First-principles data

zinc-blende BAs, copper on the boron site, defect charge of -2 by r²SCAN (remark: such values missed their lab check; one k-point can split like atoms by about 0.3 eV) → initial-state chemical shift of the As 3d binding energy with respect to the defect-free host, averaged over 4 atoms located 2.2 Å from the center of the defect -1.80 eV
zinc-blende GaAs, Tc on Ga's site, charge 0 by r²SCAN (remark: such values missed their lab check; one k-point can split like atoms by about 0.3 eV) → initial-state chemical shift of the As 3d binding energy with respect to the defect-free host, averaged over 4 atoms located 2.4 Å from the center of the defect -0.04 eV